First-principles data

We ran DFT-PBEsol on strontium tungsten fluoride (SrWF<sub>6</sub>) [C2] and found that its a-axis length is 5.441 angstrom, its b-axis length is 9.416 angstrom, its lattice constant c is 5.327 angstrom, its D<sub>calc</sub> is 4.691 g cm⁻³, its average distance from each atom to its closest neighbor is 2.027 angstrom and its mean bond length at the W site for 6-fold coordination is 1.972 angstrom. When neutral copper at an interstitial site in gadolinium thallium sulfide (GdTlS<sub>2</sub>) [R-3m] (28-atom supercell) is calculated with hybrid DFT (HSE06), the calculated maximum bandgap in the neighbourhood of the Fermi energy is 1.711 eV, the calculated energy separation between the highest filled and lowest empty states is 0.000 eV, the net spin magnetic moment per cell is 50 Bohr magnetons and the maximum local spin moment is 6.903 Bohr magnetons. When ordered AlP<sub>0.2</sub>As<sub>0.2</sub>Sb<sub>0.6</sub> [R3m] is calculated with DFT (LDA), the calculated smallest direct gap is 0.327 eV. When neutral gallium on the aluminum site (next to 4 N) in Ga<sub>4</sub>Al<sub>2</sub>N<sub>5</sub>P [Cm] (36-atom supercell, referenced to the pure elements) is calculated with r2SCAN+D4 (remark: doubtful: it includes the strain energy of another functional's geometry), the E<sub>form</sub> is 1.74 eV. We ran HISS on the (110) surface of TiNbO4 [I41md] (9.4 Å film) and found that its calculated smallest direct gap is 1.507 eV. We ran HISS on a nickel substitutional on rhodium in Mg<sub>2</sub>NbRh<sub>4</sub>In intermetallic [P4/mmm] (on 1 of 16 sublattice sites) and found that its DOS within ~0.4 eV of E<sub>F</sub> is 0.247 states/eV per atom. When an iridium substitutional on platinum in iron platinum antimonide (FePtSb<sub>6</sub>) [C2/m] (on 1 of 4 sublattice sites) is calculated with DFT-PBEsol (remark: doubtful: the moment doesn't fit the electron count, so bands are partly filled on this k-mesh), the net spin magnetic moment per cell is 0.750 Bohr magnetons and the maximum local spin moment is 0.243 Bohr magnetons. We ran DFT-PBEsol on YPt<sub>2</sub>Cu<sub>2</sub> intermetallic [I4/mmm] and found that its lowest q = 0 optical phonon frequency ν<sub>opt</sub> (minus sign if imaginary) is 80.05 1/cm. We ran DFT (r2SCAN) on a neutral Au vacancy (site 3 of 3) in NiAu5Cu6 [Cmmm] (36-atom cell, from the pure elements) and found that its E<sub>form</sub> is 0.97 eV. When a tantalum substitutional on molybdenum (next to 4 S and 2 Se) in MoVS<sub>3</sub>Se [P1] (on 1 of 4 sublattice sites) is calculated with DFT (LDA) (remark: doubtful: it includes the strain energy of another functional's geometry), the substitution energy is -0.13 eV. When a neutral mercury-site vacancy in rubidium mercury fluoride (RbHg<sub>2</sub>F<sub>5</sub>) [Immm] (32-atom supercell) is calculated with revPBE0, the calculated energy separation between the highest filled and lowest empty states is 0.000 eV, the net spin magnetic moment per cell is 2 Bohr magnetons and the maximum local spin moment is 0.352 Bohr magnetons. We ran MACE-MPA-0 (machine-learned potential) on a sulfur substitutional on chlorine (site 2 of 2) in ordered CsCl<sub>0.75</sub>Br<sub>0.25</sub> [Cmmm] (on 1 of 12 sublattice sites) and found that its substitution energy is 2.70 eV. When Cr5Mn [Cmmm] is calculated with mBEEF, the DOS within ~0.4 eV of E<sub>F</sub> is 0.921 states/eV per atom. We ran DFT (r2SCAN) on the (1 1 0) surface plane of Ca<sub>2</sub>LaCu intermetallic [P4mm] (5.1 Å thin film) and found that its workfunction is 2.76 eV. We ran DFT-PBEsol on Ir<sub>2</sub>PtAl<sub>2</sub>Co intermetallic [I4/mmm] and found that its bulk modulus is 238 GPa. We ran optB86b-vdW on a hafnium substitutional on tantalum in barium tantalum oxide (Ba<sub>4</sub>Ta<sub>2</sub>O<sub>9</sub>) [P6<sub>3</sub>/m] (on 1 of 4 sublattice sites) and found that its net spin magnetic moment per cell is 1 Bohr magnetons and its maximum local spin moment is 0.143 Bohr magnetons. When the (100) face of RuRb2Cl4Br2 [I4/mmm] (d_slab = 3.6 Å) is calculated with DFT-PBEsol, the workfunction is 5.61 eV. When neutral selenium on the cadmium site (site 3 of 4) in ordered Cd<sub>0.8</sub>Zn<sub>0.2</sub>S<sub>0.8</sub>Se<sub>0.2</sub> [Cm] (30-atom supercell) is calculated with DFT (r2SCAN), the average outward relaxation of the first-neighbor shell around the defect is 0.055 angstrom and the displacement d<sub>max</sub> of the most displaced host atom is 0.176 angstrom. When a boron substitutional on aluminum (site 2 of 4) in Al4GaInAs6 [Pm] (1-in-16 replacement) is calculated with hybrid DFT (HSE06) (remark: doubtful: it includes the strain energy of another functional's geometry), the substitution energy is 2.27 eV. When a neutral phosphorus-site vacancy (site 1 of 2) in In<sub>5</sub>N<sub>3</sub>P<sub>2</sub> [R3m] (30-atom supercell) is calculated with DFT (r2SCAN), the average outward relaxation of the first-neighbor shell around the defect is -0.206 angstrom and the displacement d<sub>max</sub> of the most displaced host atom is 0.350 angstrom. When the (110) surface of ThNiSi [I41md] (10.0 Å film) is calculated with r2SCAN+rVV10, the γ<sub>surf</sub> is 1.83 J/m2. We ran hybrid DFT (HSE06) on neutral yttrium on the aluminum site (9-fold site) in Y<sub>3</sub>PdAl<sub>5</sub> intermetallic [P31m] (27-atom supercell, referenced to the pure elements) (remark: doubtful: it includes the strain energy of another functional's geometry) and found that its E<sub>form</sub> is 3.42 eV. When Cu<sub>3</sub>Ag<sub>4</sub>AuAl intermetallic [Cm] is calculated with DFT-PBEsol, the heat of formation is -0.02 eV/atom. When the (11-20) surface plane of actinium gallium fluoride (AcGaF<sub>6</sub>) [R-3m] (7.1 Å thin film) is calculated with r2SCAN+D4, the E<sub>vac</sub> − E<sub>CBM</sub> is 2.40 eV. We ran hybrid DFT (HSE06) on the (11-20) surface plane of PtPdNi<sub>2</sub> intermetallic [R3m] (4.0 Å thin film) and found that its workfunction is 4.49 eV. We ran DFT (r2SCAN) on ordered Al<sub>0.75</sub>Ga<sub>0.25</sub>P<sub>0.75</sub>Sb<sub>0.25</sub> [Amm2] and found that its electron effective mass is 0.31 m0. We ran DFT (r2SCAN) on a neutral cadmium-site vacancy in ordered Mg<sub>0.25</sub>Cd<sub>0.25</sub>Zn<sub>0.5</sub>Te [I-4] (40-atom supercell) and found that its average outward relaxation of the first-neighbor shell around the defect is -0.204 angstrom and its displacement d<sub>max</sub> of the most displaced host atom is 0.212 angstrom. We ran r2SCAN+rVV10 on a neutral Ge-on-Si antisite in SnGeSi4N8 [I-4] (28-atom cell, from the pure elements) and found that its E<sub>form</sub> is 2.56 eV. We ran DFT (r2SCAN) on the (100) surface of Ni6GeTe2 [I4mm] (7.4 Å film) and found that its γ<sub>surf</sub> is 1.09 J/m2. When La<sub>2</sub>ZnIn intermetallic [P4/mmm] is calculated with DFT-PBEsol, the heat of formation is -0.40 eV/atom. When the (11-20) surface of In5N4P [R3m] (5.4 Å film) is calculated with hybrid DFT (HSE06), the E<sub>vac</sub> − E<sub>CBM</sub> is 4.37 eV. We ran DFT-PBEsol on an aluminum substitutional on niobium in L12 NbRu<sub>3</sub> (on 1 of 8 sublattice sites) and found that its substitution energy is 0.57 eV.